First-principles data

Q: What does LAK on r2SCAN geometries give for GaP (F-43m) with S on 1.56% of the P sites (3.9×10²⁰ cm⁻³) (periodic array of neutral dopants, at the undoped r2SCAN lattice, no spin-orbit coupling) (remark: not checked against measurements)?
A: The zone-folding-corrected Fermi velocity ratio vF(doped)/vF(undoped band) is 0.99, the unfolded spectral weight at the Fermi level is 81 %, the S character of the band at the Fermi surface is 3.6 % and the contribution of the replaced host atom to the band at the Fermi surface before doping is 0.6 %.

Q: What does PBEsol give for the complex formed by gallium on a lattice site and silicon on a lattice site in Ge-I (at the experimental lattice parameters, charge state -1, C_3v symmetry)?
A: The length of the Si–Ga bond at the defect center in a supercell of 64 lattice sites with single-k-point sampling is 2.382 angstrom.

Q: What does rev-vdW-DF2 give for an ordered monolayer of the carboxylic acid C12H25NO2 (R-COOH → RCOO* + H*, R = 11-aminoundecyl, H* on a surface anion) on clean (10-10) facet of AlN (2.59 molecules per square nanometre, with 2 in the computational cell) (remark: this kind of calculation missed its lab check; such tilts were far too large)?
A: The mean θ_tilt (tail axis to surface normal) is 62.5 deg.

Task: estimate the LDA result for wurtzite ZnO with Sn on 2.08% of the cation sites and compensating vacancies on 2.08% of the cation sites (stress-free, one quasi-random Zn46SnO48 cell) (remark: not checked against measurements).
Answer: lattice parameter a 3.200 angstrom and lattice parameter c 5.143 angstrom

Task: estimate the PBEsol result for the band of the O-H stretch of OH bonded to Ta (one mode per cell) at the reacting site after the step Ta-O-H* + HfCl4 → Ta-O-HfCl3* + HCl (earlier: TaCl5 binds at O-H and loses Cl as HCl, then H2O replaces the grafted group's Cl with OH, releasing HCl (four times)) on hydroxylated α-cristobalite SiO2(101) (single silanols, 4.9 OH/nm²) (in-plane cell area of 1.6 nm²) (remark: not checked against measurements; the product may have lower forms; rough, from few k-points).
Answer: total in-plane IR intensity per cell (both components added) 270 km/mol

Task: estimate the harmonic transition-state theory on RPBE//rev-vdW-DF2 result for Al(CH3)2Cl(a) → Al(CH3)2(a) + Cl(a) on Al-terminated Al3Ti(110) predosed to a coverage of 15.0 F atoms/nm² (in-plane cell area 1.4 nm²) (remark: the layer has a lower arrangement that the search missed; the surface itself rearranges; the layer rearranges into a higher form than its reference, and a lower one may exist; may include a further rebuilding of the surface; any barrier to entering the layer is left out; only an estimate, as no saddle converged; may be too fast, as any rise to the separated fragments isn't counted).
Answer: log10 of the unblocked reaction probability per gas-surface encounter at 300 °C (no blocking by the layer) -4.2

Task: estimate the LDA result for wurtzite ZnO co-doped with Li (8.33% of cation sites) and B (8.33% of cation sites) (cell relaxed to zero stress, single Zn40Li4B4O48 SQS, all units switched together via the layered hexagonal phase) (remark: not checked against measurements).
Answer: ferroelectric switching energy barrier 162.8 meV per formula unit, reaction energy of polarization switching, E_final − E_initial, without dopant rearrangement -4.2 meV per formula unit and spontaneous polarization Ps (half the switched charge along c) 92.3 μC cm⁻²

Q: What does r2SCAN molecular dynamics give for one impact of a neutral 25 eV Ne atom on Si(100)-(2×1), with one Br on each dimer atom (incident along the normal, on a line that passes 0.93 Å from Br 2.1 Å above the top and 0.70 Å from Si at the top, slab at 0 K, depths below the host's highest atom, negative above it) (remark: one trajectory, not a mean)?
A: The kinetic energy of the target slab 250.5 fs into the simulation is 4.49 eV and the kinetic energy of the target slab 586.5 fs into the simulation is 3.31 eV.

Q: What does HISS give for a substitutional scandium impurity at the hafnium site in polar orthorhombic HfO2 (#29) (N↑ − N↓ equivalent to 1 μB at q = 0 and 0 μB at q = -1) (remark: the same atoms are lower as another defect; such barriers missed their lab check, and real ones can be far lower)?
A: The ΔEb for hole capture, q = -1 (classical, from potential energy curves along the configuration coordinate) is 0.00 eV and the non-radiative hole-capture barrier by Marcus theory, starting from charge state -1 is 0.00 eV.

Q: What does HISS + one-dimensional multiphonon theory with HSE06 coupling give for a substitutional fluorine impurity at the tellurium site in zinc blende CdTe (N↑ − N↓ equivalent to 1 μB at q = 0 and 0 μB at q = -1) (remark: one charge is never the lowest (negative U); it has rearranged away from the named sites; one vibration describes it poorly; such values missed their lab check badly, and real capture can be far faster)?
A: The direct NMP electron capture cross section, 300 K, charge state 0 is 7.5e-14 cm².

Task: estimate the r2SCAN on HSE06 geometries result for the complex formed by a substitutional beryllium impurity at the silicon site and an interstitial hydrogen atom in 4H-CSi (4H polytype, charge 0, spin 1/2, on the quasi-cubic site of Si, about C1 symmetry, nucleus: Si with 4 C at 1.87 to 1.90 Å, 1.87 Å from the atom with the most spin) (remark: the isotropic part lacks core polarization).
Answer: ²⁹Si Fermi contact term 14.3 MHz and ²⁹Si anisotropic hyperfine parameter b (with A∥ = a + 2b) -0.84 MHz

Q: What does r2SCAN give for the complex formed by a substitutional nitrogen impurity at the phosphorus site and a vacant phosphorus site in 3C-GaP (in the q = -1 charge state)?
A: The Bader charge of one P atom 4.8 Å from the defect center is -0.79 e, the Bader charge of one P atom 4.9 Å from the defect center is -0.79 e, the Bader charge of one P atom 5.0 Å from the defect center is -0.81 e, the Bader charge of one P atom 5.1 Å from the defect center is -0.80 e, the Bader charge of one P atom 5.2 Å from the defect center is -0.80 e and the Bader charge of one P atom 5.7 Å from the defect center is -0.81 e.

Task: estimate the LAK on r2SCAN geometries result for Tl-doped InGaZnO4 (R3m, 25% of Zn sites substituted, 3.1×10²¹ cm⁻³) (crystalline, separate Ga and Zn layers, periodic dopants (q = 0), undoped r2SCAN cell, w/o SOC) (remark: not checked against measurements; its carriers are neither clearly free nor bound; the conduction band edge is ill-defined).
Answer: E(lowest split CBM level, doped) − E_CBM(undoped) -0.630 eV, spectral weight of the lowest level formed by splitting of the conduction band edge Ec 83 %, ΔEC on doping, 2nd-lowest sublevel of the split edge 1.845 eV and spectral weight of the second-lowest level of the split conduction band edge 15 %

Q: What does transition-state theory with Eckart tunneling on ωB97M-V//ωB97X-D3(BJ) give for the gas-phase abstraction Cu(P(CH3)3)(acac) + NH2 → Cu(P(CH2)(CH3)2)(acac) + NH3 (acac: acetylacetonate) (remark: not checked against measurements; overstated, as the saddle lies below the reactants)?
A: The common logarithm of the high-pressure limiting rate coefficient in cm³ molecule⁻¹ s⁻¹ at 100 °C is -12.7, the common logarithm of the high-pressure limiting rate coefficient in cm³ molecule⁻¹ s⁻¹ at 200 °C is -13.1, the common logarithm of the high-pressure limiting rate coefficient in cm³ molecule⁻¹ s⁻¹ at 300 °C is -13.3 and the common logarithm of the high-pressure limiting rate coefficient in cm³ molecule⁻¹ s⁻¹ at 400 °C is -13.4.

Q: What does TASK give for interstitial H near the interface of SiO2 on relaxed Si0.25Ge0.75(001) (interface 2, 1.8 Å into the Si0.25Ge0.75, charge-dependent bonding: 1 Ge + 1 Si (q = +1), 1 Si (q = -1)) (remark: one site in one model; the same calculation in HSE06 missed its lab check)?
A: The effective Hubbard correlation energy U of the defect at charge 0 is -0.04 eV.

Q: What does RPBE//rev-vdW-DF2 give for CH3CH2OH(ads) → CH3CHOH(ads) + H(ads) on acetylacetonate-covered Ru(0001) (2.5 ligands/nm²) (1.59 nm² cell, acac: acetylacetonate) (remark: the reactant is unbound in this method, so this means little)?
A: The Ea from the adsorbed reactant is 0.81 eV.

Q: What does ωB97M-V/SMD//B3LYP-D4 give for the second transition state in the aqueous cleavage of the Si-N bond of Si(NH2)(OH)2-N(SiH3)2 (a cluster model of silicon nitride) by HF with HCl (3 further explicit waters, etchant at 1 mol/L, its parts already together, associative path; at this point: H transfer)?
A: The Wiberg bond order between the central Si and the leaving N is 0.59, the intrinsic atomic orbital (IAO) charge on the Si center is 1.86 e and the q_IAO(leaving N) is -1.21 e.

Task: estimate the BEEF-vdW on rev-vdW-DF2 geometries result for an ordered monolayer of the sulfonic acid C12H26O3S (R-SO3H → RSO3* + ½ H2, R = dodecyl) on bare Pt(111) substrate (remark: not checked against measurements; a small difference, which magnifies errors; at one density or more, includes a rearrangement of the surface).
Answer: energy change per molecule added on taking the packing density from 3.75 to 4.28 per nm² (negative if energy is released) 0.3 eV and energy change per molecule added on taking the packing density from 4.28 to 5.00 per nm² (negative if energy is released) 0.4 eV

Task: estimate the G0W0@r2SCAN + r2SCAN relaxation energies result for Re on Zn's site in MgZn7Se8 (F-43m) (an ordered alloy, on the 4b site with 4 Se neighbours at a mean 2.47 Å) (remark: spin-orbit coupling matters here, and is left out; less sure for a partly filled d or f shell; the host's gap may be too narrow; not converged with the cell's size; not checked against measurements).
Answer: transition level ε(2+/1+) measured from the VBM 0.87 eV

Q: What does PBEsol on r2SCAN geometries give for zinc diffusion by exchange with a vacancy in B2Zr (#191) (replacing zirconium, with a zirconium-site vacancy as its partner) (remark: not checked against measurements; may not be converged with the cell's size)?
A: The binding energy of the solute–vacancy pair (positive values mean binding) is -0.15 eV.

Task: estimate the harmonic transition-state theory on rev-vdW-DF2 result for the reaction SiH4* → SiH3* + H* on Mo(321) precovered with 6.3 I per nm² (1.11 nm² cell) (remark: this method missed its lab check on clean surfaces' barriers).
Answer: log10 of the reverse reaction rate per site in s⁻¹ at unit coverages and 300 °C 3.3 and log10 of the unblocked reaction probability per gas-surface encounter at 300 °C (no blocking by the layer) 0.0

Task: estimate the HISS result for a near-interface Si dangling bond with three C back-bonds at Al2O3/4H-SiC(0001) (0.9 Å into the 4H-SiC from interface 1, the Si face, (0001), of 4H-SiC against Al2O3, total charge 0, reaction: Si-H + H′2 → Si-H′ + HH′) (remark: one path at one site in one model; the same calculation in HSE06 missed its lab check).
Answer: forward reaction barrier 2.06 eV, energy of the transition state relative to the final state 2.05 eV and ΔE = E_final − E_initial 0.01 eV

Task: estimate the HISS result for the O interstitial near the amorphous HfO2/monolayer WSe2 interface (0.1 Å into the monolayer WSe2 from interface 1, bonded to 1 Hf + 1 Se at charge 0, bonded to 3 Hf at charge -2, Fermi level at the VBM of monolayer WSe2, against O2 molecules) (remark: one site in one model; includes a wider rearrangement of the stack; not converged with the cell's size; not checked against measurements).
Answer: formation energy of the defect with charge q = 0 -0.27 eV and formation energy of the defect with charge q = -1 0.57 eV

Task: estimate the DD-r2SCAN result for the complex formed by a substitutional aluminum impurity at the germanium site and a substitutional silicon impurity at the germanium site in rutile GeO2 (lowest-energy configuration for each charge state) (remark: not checked against measurements).
Answer: defect relaxation volume for q = 0 -3.4 Å³